α-molybdenum ditelluride, -1% biaxial strain in the (0001) plane by r2SCAN+rVV10 => energy relative to the unstrained structure 2.690 meV atom⁻¹, average in-plane normal stress (+ tensile, − compressive) -1.591 GPa
hexagonal TaVB4 (space group P6/mmm) by RPA@r2SCAN => formation energy from the elements -0.69 eV per atom
InAl5AsSb5 (space group P3m1), +1.5% biaxial strain in the (11-20) plane by DFT-PBEsol => cell volume per atom 29.6 A^3/atom
La2Y2GePTe2 (space group P2/m) by DFT-HSE06 => cell volume per atom 29.2 A^3/atom
monoclinic Mg2SrWO6 (space group C2/m) by DFT-r2SCAN => D_calc 5.201 g/cc, average nearest-neighbour interatomic distance 1.978 angstrom, lattice parameter a 10.84 angstrom, b-axis lattice constant 5.382 angstrom, unit cell dimension c 5.182 angstrom, angle β between the conventional lattice vectors a and c 118.5 degrees
trigonal MgSc2GeO6 (space group P-3m1), -1.6% biaxial strain in the (0001) plane by SevenNet-l3i5 (machine-learned potential) => minimum optical phonon frequency ω_min at the Γ point (imaginary modes negative) 39.97 1/cm
2H-niobium disulfide (space group P63/mmc), +1% uniaxial strain along [11-20] by rVV10 => cell volume per atom 19.8 A^3/atom
Ti4NbWAl6 (space group C2/m) by PET-OMat-S (machine-learned potential) => minimum optical phonon frequency ω_min at the Γ point (imaginary modes negative) 102.2 1/cm